SrF2 in its bulk form (space group Fm-3m), etch reaction SrF2(s) + 2 Hacac(g) → Sr(acac)2(g) + 2 HF(g) by r2SCAN+rVV10 -> energy of the overall reaction per atom removed 3.65 eV
amorphous In-Ga-Zn oxide (In:Ga:Zn = 2:1:1), O atom (neighbours In at 2.17 Å (which has 6 O), In at 2.18 Å (5 O), In at 2.19 Å (5 O), In at 2.24 Å (6 O)), defect-free, quenched sample 3, 1 eV broadening, energy scale calibrated to ZnO's measured peak by r2SCAN with a full core hole (remark: not checked against measurements; a learned potential made the glass) -> O K-edge absorption cross section at the 1st of 5 peaks 0.88 Mb, X-ray absorption cross-section σ at the 2nd of 5 O K-edge peaks 0.76 Mb, O K-edge absorption cross section at the 3rd of 5 peaks 0.84 Mb, photoabsorption cross-section σ at O K-edge peak 4 of 5 0.34 Mb, photoabsorption cross-section σ at O K-edge peak 5 of 5 0.34 Mb